Q: What does PBEsol ΔSCF on r²SCAN+rVV10 geometries give for a surface Ti atom (bonded to 5 O, and to O of the adsorbate; 1.5 Å below the adsorbate-free surface's top heavy atom) beside the adsorbed product of the step O-TiBr3* + H2O → O-TiBr2(OH)* + HBr (earlier: TiBr4 binds at O-H and loses Br as HBr) on hydroxylated anatase TiO$_2$ (001) facet with 4.7 singly coordinated OH groups per nm² (adsorption density 0.78 nm⁻²) (remark: its lab check passed, but had no case like this; the real surface's full reconstruction is left out; the product may have lower forms; less sure, as electrons probably drifted into a level that the hole pulls down; less sure for a transition metal in a compound)?
A: The ΔBE(Ti 2p3/2) vs. the substrate peak is 0.06 eV.